Calculated properties

gadolinium aluminum garnet (Gd₃Al₅O₁₂) / r²SCAN / mean Gd on-site force constant: 253 N/m / mean Al on-site force constant: 375 N/m / mean O on-site force constant: 245 N/m
Cu2 Mn1 S4 Zn1 (I4̄2m, #121) / r²SCAN / mean Cu on-site force constant: 90 N/m / mean Zn on-site force constant: 101 N/m / mean Mn on-site force constant: 150 N/m / mean S on-site force constant: 136 N/m
Ag1 Cu1 O8 Se2 (P1̄, #2) / r²SCAN / mean Ag on-site force constant: 162 N/m / mean Cu on-site force constant: 195 N/m / mean Se on-site force constant: 834 N/m / mean O on-site force constant: 245 N/m
Co3 Rb2 S4 (Ibam, #72) / r²SCAN / mean Rb on-site force constant: 29 N/m / mean Co on-site force constant: 128 N/m / mean S on-site force constant: 117 N/m
Ba1 Hf1 O9 Si3 (P6̄c2, #188) / r²SCAN / mean Ba on-site force constant: 73 N/m / mean Hf on-site force constant: 412 N/m / mean Si on-site force constant: 752 N/m / mean O on-site force constant: 331 N/m
F12 Np2 Sr1 (I4/mcm, #140) / r²SCAN / mean Sr on-site force constant: 115 N/m / mean Np on-site force constant: 572 N/m / mean F on-site force constant: 108 N/m
Fe1 Nb1 O6 Sr2 (P2₁/c, #14) / r2SCAN+U / mean Sr on-site force constant: 100 N/m / mean Fe on-site force constant: 235 N/m / mean Nb on-site force constant: 463 N/m / mean O on-site force constant: 179 N/m
Ca1 Sb4 Te7 (P3̄m1, #164) / r2SCAN+rVV10 / mean Ca on-site force constant: 68 N/m / mean Sb on-site force constant: 70 N/m / mean Te on-site force constant: 67 N/m
Fe1 Li1 O7 P2 (P2₁, #4) / r2SCAN+U / mean Li on-site force constant: 60 N/m / mean Fe on-site force constant: 264 N/m / mean P on-site force constant: 1012 N/m / mean O on-site force constant: 367 N/m
Bi3 F10 Tl1 (Fm3̄m, #225) / r²SCAN / mean Tl on-site force constant: 26 N/m / mean Bi on-site force constant: 199 N/m / mean F on-site force constant: 65 N/m
Ba3 Mo1 O9 Ta2 (P3̄m1, #164) / r2SCAN+U / mean Ba on-site force constant: 99 N/m / mean Ta on-site force constant: 426 N/m / mean Mo on-site force constant: 351 N/m / mean O on-site force constant: 174 N/m
ZnIn2Se4 (P-42m) / r2SCAN+rVV10 / mean Zn on-site force constant: 94 N/m / mean In on-site force constant: 144 N/m / mean Se on-site force constant: 121 N/m
Ba2 Nb1 O6 Tb1 (I4/m, #87) / r²SCAN / mean Ba on-site force constant: 88 N/m / mean Tb on-site force constant: 253 N/m / mean Nb on-site force constant: 420 N/m / mean O on-site force constant: 156 N/m
PdRhO₂ delafossite / r²SCAN / mean Pd on-site force constant: 187 N/m / mean Rh on-site force constant: 534 N/m / mean O on-site force constant: 302 N/m
Mn1 O8 Pd2 Zn2 (C2/m, #12) / r²SCAN / mean Zn on-site force constant: 134 N/m / mean Mn on-site force constant: 418 N/m / mean Pd on-site force constant: 610 N/m / mean O on-site force constant: 232 N/m
Cd(C2H6OS)2(SCN)2 (P-1) / r2SCAN+rVV10 / mean N on-site force constant: 607 N/m / mean H on-site force constant: 223 N/m / mean Cd on-site force constant: 110 N/m / mean C on-site force constant: 764 N/m / mean O on-site force constant: 273 N/m / mean S on-site force constant: 385 N/m
Ag1 Cs2 S4 V1 (Fddd, #70) / r2SCAN+rVV10 / mean Cs on-site force constant: 30 N/m / mean Ag on-site force constant: 71 N/m / mean V on-site force constant: 380 N/m / mean S on-site force constant: 128 N/m
TaRuAs (F-43m) / r²SCAN / mean Ta on-site force constant: 261 N/m / mean Ru on-site force constant: 284 N/m / mean As on-site force constant: 173 N/m
La1 O4 V1 (P4/nbm, #125) / r²SCAN / mean La on-site force constant: 165 N/m / mean V on-site force constant: 717 N/m / mean O on-site force constant: 212 N/m
Au1 Br4 Rb1 (P2₁/c, #14) / r2SCAN+rVV10 / mean Rb on-site force constant: 23 N/m / mean Au on-site force constant: 246 N/m / mean Br on-site force constant: 78 N/m
half-Heusler MgNiBi (F4̄3m, #216) / r²SCAN / mean Mg on-site force constant: 68 N/m / mean Ni on-site force constant: 85 N/m / mean Bi on-site force constant: 115 N/m
Al1 As1 O6 V1 (P4₂nm, #102) / r2SCAN+U / mean Al on-site force constant: 297 N/m / mean V on-site force constant: 412 N/m / mean As on-site force constant: 514 N/m / mean O on-site force constant: 284 N/m
Ba1 La1 Nb1 O6 Zn1 (P1, #1) / r²SCAN / mean Ba on-site force constant: 139 N/m / mean La on-site force constant: 145 N/m / mean Zn on-site force constant: 118 N/m / mean Nb on-site force constant: 457 N/m / mean O on-site force constant: 163 N/m
Ni2 Si1 Zn3 (Fd3̄m, #227) / r²SCAN / mean Ni on-site force constant: 162 N/m / mean Zn on-site force constant: 83 N/m / mean Si on-site force constant: 178 N/m